DFT results

crystal & symmetry & case & method & remark & result \\
\hline
SrAgCrSe3 & P21/m, no. 11 & Br substituting for Se (next to 3 Ag and 1 Cr), 8.33% Br doping & HSE06 & - & theoretical energy gap between occupied and unoccupied states 0.925 eV; total magnetization of the cell 13 Bohr magnetons; maximum local spin moment 3.719 Bohr magnetons \\
MgZnSnO4 & Cm & S substituting for O (site 5 of 6), 1 in 16 & mBJ & - & theoretical energy gap between occupied and unoccupied states 1.504 eV \\
Sc2CdSe4 & I41/amd, no. 141 & Mn substituting for Sc, 1 of 8 replaced & PBEsol & doubtful: the moment doesn't fit the electron count, so bands are partly filled on this k-mesh & theoretical energy gap between occupied and unoccupied states 0.000 eV \\
HgZn4Se2Te3 & Cm & neutral Se vacancy (next to 1 Hg and 3 Zn), 30-atom cell & r2SCAN+rVV10 & - & theoretical energy gap between occupied and unoccupied states 0.000 eV \\
GeSi8C & Cm, no. 8 & Sn substituting for Si (site 5 of 8), 6.25% Sn doping & GFN1-xTB (tight binding) & - & theoretical energy gap between occupied and unoccupied states 0.139 eV \\
LiVN2 & I-42d, no. 122 & neutral Li vacancy, supercell of 40 atoms & DD-RSH-CAM & - & theoretical energy gap between occupied and unoccupied states 0.000 eV; total magnetization of the cell 1 Bohr magnetons; maximum local spin moment 0.151 Bohr magnetons \\
BaAgTeF & P4/nmm, no. 129 & Cd substituting for Ag, 12.5% Cd doping & HSE06 & - & theoretical energy gap between occupied and unoccupied states 0.000 eV \\
CdZnSn2As4 & I-4, no. 82 & - & r2SCAN & - & theoretical energy gap between occupied and unoccupied states 0.120 eV \\
akimotoite (MgSiO3) & R-3 & C substituting for O, 1 in 42 & TASK & - & theoretical energy gap between occupied and unoccupied states 2.402 eV \\
In3Ga2AlAs6 & P1, no. 1 & S substituting for As (site 1 of 3), 1 of 18 replaced & LDA & - & theoretical energy gap between occupied and unoccupied states 0.000 eV \\
Sn8Ge2S9Se & P1, no. 1 & neutral S-on-Sn antisite defect (site 5 of 8), supercell of 40 atoms & HISS+SOC & doubtful: the k-points may have missed a band edge, or a crossing of bands & theoretical energy gap between occupied and unoccupied states 0.063 eV \\
K2Li2ThS4 & C2/m & Ca substituting for K, 1 in 8 & DD-RSH-CAM & - & theoretical energy gap between occupied and unoccupied states 0.000 eV \\